At the HSE06 on r²SCAN+rVV10 geometries level, layered hexagonal (held flat) GaN with Mg on 8.33% of the cation sites and Ti on 8.33% of the cation sites (clamped to the wurtzite phase's (0001) plane at 0% biaxial strain, one quasi-random Ga40Mg4Ti4N48 cell) (remark: this method missed its lab check) shows a calculated energy band gap (counting any defect levels) of 2.89 eV.

According to HSE06 at r²SCAN's lattice, Zr on Al's site next to interstitial H in wurtzite AlN in P63mc (charge -1, Cs symmetry, local vibrational mode: the highest of 3, mainly a stretch of Zr-H) has a harmonic frequency of 1877 1/cm.

According to r²SCAN+rVV10, ZrO₂:Se in the polar Pca21 orthorhombic phase, 3.12% anion-site substitution (supercell of Zr₃₂O₆₂Se₂, σ_ij = 0 for all components) has a mean static dielectric constant at fixed strain of 27.9, an ε_11^S (static, a = long axis) of 23.5, an ε_22^S (static) of 27.8 and a static relative permittivity ε_r along the polar c-axis at constant strain of 32.5.

According to HSE06, a Ga vacancy with added H near the interface of Al2O3 on GaN(0001) (0.8 Å into the GaN from interface 1, the Ga face, (0001), of GaN against Al2O3) (remark: one site in one model) has a total spin magnetic moment (q = -1) of 1 Bohr magnetons, a distance from the H atom to its nearest bonded neighbor, N, in the -1 charge state of 1.026 angstrom, an IAO-based partial atomic charge on H at total charge -1 of 0.32 e and a maximum on-site spin moment from Hirshfeld partitioning, on N, charge state -1 of 0.76 Bohr magnetons.

According to RPBE on rescaled r²SCAN geometries, a freestanding (0001) thin film (t = 0.71 nm) of hexagonal tungsten carbide (WC) in P6̄m2, No. 187 (thickness 5 atomic layers, two W-terminated surfaces, plus an ordered top-side O adlayer, areal density 6.8 at./nm²) (remark: this method missed its lab check on elements' work functions) has a mean work function φ (upper and lower surfaces) of 4.98 eV.

According to CCSD(T)//ωB97X-D3(BJ), the gas-phase DEA channel Ni(C₂H₄)(CO)₂ + e⁻ → Ni(C₂H₄)(CO)⁻ + CO (remark: not checked against measurements; some of this molecule's thresholds have a large triples correction; spin-contaminated) has a reaction threshold energy from thermochemistry at 0 K of 1.32 eV.

At the r2SCAN level, O_i defect in amorphous In-Ga-Zn oxide, cation ratio In:Ga:Zn = 10:1:1 (site average) (remark: a learned potential made the glass; not checked against measurements; it may sooner change its charge at most sites; a lower hop is often missed) shows a lowest single-hop barrier (charge -2, the spare oxide ion moves on) of 0.94 eV and a lowest single-hop barrier (charge 0, the O-O bond passes to another pair of O) of 1.05 eV.

According to r²SCAN+rVV10, the reaction Si-H + HBr → Si-Br + H2 of one molecule with one Si-H bond in hydrogenated amorphous silicon, with 10% H (modelled as H12Si108) (at one 1.5 Å bond picked for a low product, with the attacked Si bonded to 1 H and 3 Si, and the leaving H to 1 Si, with the molecule beside it, before it reacts) (remark: a learned potential made the glass) has a QTAIM charge of the attacked Si center of 0.74 e, a net atomic charge of the leaving H from Bader analysis of -0.63 e, a Bader charge on the Br atom of the molecule of -0.19 e and a QTAIM charge of the transferred H atom of 0.12 e.

According to ωB97X-D3(BJ), the gas-phase oxidative-addition pathway from W(CO)₅ + GeH₄ to WH(GeH₃)(CO)₅ (remark: a species has a lower, rearranged form) has a ΔS_rxn at 298 K and 1 bar of -127.3 J/(mol K) and a reaction zero-point energy change ΔE_ZPE of 2.2 kJ mol⁻¹.

At the PBEsol level, polar orthorhombic (Pca21) Hf0.5Zr0.5O2 with Mg on 6.25% of the cation sites and compensating vacancies on 3.12% of the O sites ((001) film at +2% biaxial strain, one quasi-random Hf15Zr15Mg2O62 cell, uniform polarization reversal with the polar and spacer layers swapping roles) (remark: the same calculation in r2SCAN+rVV10 missed its lab check; real films switch at far lower fields) shows an intrinsic coercive field for forward switching, from the steepest slope of the energy path of 25.8 MV/cm and an E_c,int from the path's maximum slope, backward direction of 22.3 MV/cm.

At the HSE06 level, a pair made of Sc incorporated on the Hf sublattice and F incorporated on the O sublattice in monoclinic hafnium oxide in P2₁/c, No. 14 (most favourable atomic arrangement for each defect charge) (remark: not checked against measurements) shows a ΔE_f (q = 0) at a hydrostatic volume change ΔV/V_0 = -1.5% of 3 meV, a ΔE_f (q = 0) at a hydrostatic volume change ΔV/V_0 = +1.5% of -2 meV, a formation enthalpy change of the defect in charge state 0 with -2% equibiaxial strain in the (001) plane of -20 meV, a formation enthalpy change of the defect in charge state 0 with +2% equibiaxial strain in the (001) plane of -8 meV, a ΔE_f (q = 0) at -1% strain under uniaxial stress along [100] of 8 meV and a ΔE_f (q = 0) at +1% strain under uniaxial stress along [100] of -10 meV.

At the HSE06 on r²SCAN geometries level, an O atom (bonded to 3 Ga; 3.81 Å from the defect) at interstitial H (charge -1; as a hydroxyl; nearest metals Ga at 2.4 Å, Zn at 2.5 Å, Zn at 3.1 Å, Ga at 3.1 Å and Zn at 3.2 Å) in amorphous Ga-Zn-O with Ga:Zn = 2:1 (remark: such values missed their lab check; a learned potential made the glass; it may ionize in a larger cell; metals trap two of the electrons) shows an oxygen-17 quadrupolar coupling C_Q of 4.89 MHz.

At the r²SCAN+rVV10//rev-vdW-DF2 level, the transfer of one hydrogen atom from H₂O* to the surface, leaving OH*, on Ru(0001) initially covered with 1.9 Cp rings/nm² (surface cell area 1.59 nm²) (remark: the same calculation in rev-vdW-DF2 missed its lab check on clean surfaces' barriers; the clean surface's cell may differ in width) shows a coverage-induced shift of the transition-state energy from its clean-surface value, both relative to the gas phase of -0.13 eV.

At the detailed balance with unit sticking on optB88-vdW//rev-vdW-DF2 level, Zr(N(CH3)2)3Cp adsorbed on Si-terminated ZrSi2(021) (axes c < a < b) (remark: the same calculation in rev-vdW-DF2 missed its lab check on binding energies) shows a log10 k_des (s⁻¹) at 200 °C of 5.7, a log10 k_des (s⁻¹) at 300 °C of 8.3 and a log10 k_des (s⁻¹) at 400 °C of 10.1.

According to HSE06 ΔSCF on r²SCAN geometries, a Ga atom (neighbours O at 1.87, 1.88, 1.91, 1.92 and 2.03 Å; nearest metal Ga at 2.81 Å) in amorphous Ga-Zn-O with Ga:Zn = 5:1 (non-defective cell, melt-quench realization 4) (remark: not checked against measurements; a learned potential made the glass) has a Ga 2p core-level binding energy shift relative to the Ga average in the defect-free film of -0.29 eV.

According to PW6B95-D3(BJ)//ωB97X-D3(BJ), the encounter complex for gas-phase conversion of HfF₄ and In(CH₃)₃ into Hf(CH₃)F₃ and In(CH₃)₂F by ligand exchange (singlet state) (remark: not checked against measurements) has a H(298 K) − ΣH(free reactants, 298 K) of -41.1 kJ mol⁻¹.

According to rev-vdW-DF2, the band of the symmetric C-H stretch of CH3 bonded to C (one mode per cell) at the reacting site after the step O-H* + Hf(MeCp)2Me(OMe) → O-Hf(MeCp)Me(OMe)* + MeCpH on α-cristobalite SiO₂(101) with a single-silanol density of 4.9 nm⁻² (cell area 1.6 nm²) (remark: such values missed their lab check in r2SCAN+rVV10; the product may have lower forms) has a harmonic vibrational frequency of 2937 1/cm.

At the HSE06-D3(BJ) on r²SCAN+rVV10 geometries level, a bilayer of MoSiGeN4 (N-Si-N-Mo-N-Ge-N from the bottom) on MoSiGeN4 (N-Ge-N-Mo-N-Si-N from the bottom) in AbBcBbA BcCaCcB stacking (stacking written from the bottom layer up, anion sites capitalized) (remark: not checked against measurements) shows a Δφ (electrostatic potential in vacuum, above minus below) of 158.8 mV.

According to ωB97X-D3(BJ), the homogeneous gas-phase protolytic reaction between GeH(OCH₃)₃ and CH₃OH producing Ge(OCH₃)₄ and H₂ has a Ge–H bond distance (reacting bond, first reactant) of 1.53 angstrom, a Mayer bond order of the reacting Ge-H bond in the first reactant of 0.95, a Hirshfeld partial charge on the Ge atom of the first reactant of 0.57 e, a reacting H-O bond distance in reactant 2 of 0.96 angstrom and a H-O Mayer BO (reacting bond, reactant 2) of 0.98.

According to r2SCAN, a Zn atom (bonded to 4 O at 1.99 to 2.10 Å) in a-InGaZnO (In:Ga:Zn = 2:1:3) (non-defective cell, melt-quench realization 6) (remark: such values missed their lab check; a learned potential made the glass) has a ⁶⁷Zn quadrupolar coupling constant C_Q of -21.3 MHz and an asymmetry parameter of the nuclear quadrupole interaction of 0.71.

According to rev-vdW-DF2, the step MoCl₅* + SiI₃* → MoCl₄* + SiClI₃* on the Mo/Si-terminated (110) facet of tetragonal MoSi₂ has a Mo-Cl separation at the saddle point for the dissociating bond of 3.44 angstrom, a Cl-Si bond length in the transition state (forming bond) of 2.64 angstrom, an abs(ν_imag) at the TS, rigid slab of 66 1/cm, a total net Bader charge of the adsorbed species in the TS geometry of -1.58 e and a ZPE correction to E_a,fwd of -0.01 eV.

At the RPBE on r²SCAN+rVV10 geometries level, a shorted capacitor of polar (Pca21) Hf0.5Zr0.5O2 (001) on Ti-ended TiN(111) and under Al(111) (8 cation planes thick, ordered alloy, rock-salt TiN and fcc Al strained to fit the film, abrupt single-domain model, polarization counted from cubic fluorite, at the bottom electrode) (remark: the same calculation in r2SCAN+rVV10 missed its lab check; the top electrode is strained by up to 6.9%; an electrode reconstructed; includes any change in the interface's bonding) shows a Δφ_Bn on switching P from pointing toward the electrode to pointing away from it of 0.61 eV.

At the TASK level, V_O with added S near the a-La₂O₃/a-SiO₂ interface (0.5 angstroms inside the La₂O₃ (amorphous) from interface 1) (remark: one site in one model; a metastable level in HSE06; the glass itself may hold the carrier; includes a wider rearrangement of the stack; its depth differs with its charge; the same calculation in HSE06 missed its lab check) shows a thermodynamic charge-state transition energy (0/-1) measured from the valence band top of amorphous La₂O₃ of 4.60 eV.

According to HSE06 on r²SCAN geometries, an O atom (bonded to 1 In, 1 Ga and 2 Zn; 3.60 Å from the defect) at an O vacancy (charge +2; the missing O was bonded to 1 In, 1 Ga and 2 Zn; nearest metals Zn at 2.2 Å, Zn at 2.4 Å, Ga at 2.5 Å, In at 2.6 Å and Ga at 3.5 Å) in a-InGaZnO₄ (remark: such values missed their lab check; a learned potential made the glass; the sign means little, as η is near 1) has an oxygen-17 quadrupolar coupling C_Q of -0.96 MHz.